1. InCu2O4 (space group I41/a, tetragonal): AM05 (remark: doubtful: the smearing may have much effect on the result) largest local spin magnetic moment μ_spin 0.000 μB
2. CoWZrSi2 (space group I-4m2, tetragonal), (100) face, 3.7 Å thick: HISS largest local spin magnetic moment μ_spin 1.683 μB
3. pyroxene CoSrGe2O6: r2SCAN+rVV10 largest local spin magnetic moment μ_spin 2.667 μB
4. Ga2V2O7 (space group C2/m), (110) surface, 14.6 Å film: HISS largest local spin magnetic moment μ_spin 1.484 μB
5. Co2RhRb2S4 (space group Fmmm, orthorhombic): r2SCAN+rVV10 largest local spin magnetic moment μ_spin 1.188 μB
6. Cu3Nb2O8 (space group P-1), V substituting for Nb, 1 in 4: PBEsol (remark: not the ground state) largest local spin magnetic moment μ_spin 0.538 μB
7. RuCa6O8 (space group I4/mmm, tetragonal): BEEF-vdW largest local spin magnetic moment μ_spin 1.440 μB
8. cubic La2O3, tungsten at the lanthanum position (W_La) (site 1 of 2), 1 in every 16 substituted: r2SCAN+rVV10 (remark: doubtful: differences from other cells or methods may come from unequal k-meshes, smearings or other settings) largest local spin magnetic moment μ_spin 1.698 μB
9. PuI3 (space group Cmcm, orthorhombic): HSE06+D3(BJ) largest local spin magnetic moment μ_spin 4.918 μB
10. VTiNb2S2O6 (space group Amm2, orthorhombic): r2SCAN largest local spin magnetic moment μ_spin 1.645 μB
11. VTaO5 (space group Pnma, orthorhombic), germanium at the oxygen position (Ge_O) (site 3 of 4), 1 in every 20 substituted: BEEF-vdW (remark: doubtful: differences from other cells or methods may come from unequal k-meshes, smearings or other settings) largest local spin magnetic moment μ_spin 1.340 μB
12. Mg2Cd2ZnTe5 (space group I-4m2), neutral Zn vacancy, 50-atom cell: mBEEF largest local spin magnetic moment μ_spin 0.196 μB
13. VOF3, neutral oxygen vacancy defect (Va_O) in a sheet, 40-atom simulation cell: r2SCAN (remark: doubtful: two programs disagree under PBEsol) largest local spin magnetic moment μ_spin 1.305 μB
14. NbVO4 (space group C2/c, monoclinic): r2SCAN largest local spin magnetic moment μ_spin 1.537 μB
15. KFeTi2O6 (space group C2/c): r2SCAN+rVV10 (remark: not the ground state) largest local spin magnetic moment μ_spin 3.800 μB
16. double perovskite OsScCa2O6: N12 (remark: not the ground state) largest local spin magnetic moment μ_spin 1.923 μB